DFT results

Crystal	Case	Method	Remark	Result
clean p(2×2)-reconstructed Si(100) surface with asymmetric dimers	band of the antisymmetric Si-C stretch of CH3 bonded to Si (mixed with the rock of CH3 bonded to Si; 2 modes per cell) at the reacting site after the step SiMe3(NMe2) → SiMe3* + NMe2*, 1.2 nm² supercell	r²SCAN+rVV10	the product may have lower forms	⟨d⟩ of the stretching bonds 1.875 angstrom; Cartesian force constant of the bonded pair projected onto the bond axis 13.9 eV/Å²; contrib. of named motion to band 53 %
hydroxylated (101) face of α-cristobalite SiO<sub>2</sub> with 4.9 OH nm⁻² present as single silanols	band of the Si-O stretch of OH bonded to Si (mixed with the motion of the slab's own bonds; one mode per cell) at the reacting site before the step O-HfCl3* + H2 → O-HfHCl2* + HCl (earlier: HfCl4 binds at O-H and loses Cl as HCl), 1.6 nm² supercell	PBEsol	-	⟨d⟩ of the stretching bonds 1.643 angstrom
hydroxylated MgO(111), with 13.1 bridging OH per nm²	band of the O-H stretch of hydrogen-bonded OH bonded to three Mg (3 modes per cell) at the reacting site after the step O-H* + HfCl4 → O-HfCl3* + HCl, 0.9 nm² cell	PBEsol	the product may have lower forms	⟨d⟩ of the stretching bonds 0.978 angstrom
amorphous InGaZnO<sub>4</sub> with a surface OH density of 6.9 nm⁻²	band of the Ga-O stretch of OH bonded to Ga (one mode per cell) at the reacting site before the step O-H* + O-SiH2(NEt2)* → (O)2SiH2* + HNEt2 (earlier: SiH2(NEt2)2 binds at O-H and loses NEt2 as HNEt2), 1.2 nm² supercell	r²SCAN+rVV10	one small patch, and a learned potential made the glass	⟨d⟩ of the stretching bonds 1.825 angstrom; Cartesian force constant of the bonded pair projected onto the bond axis 16.2 eV/Å²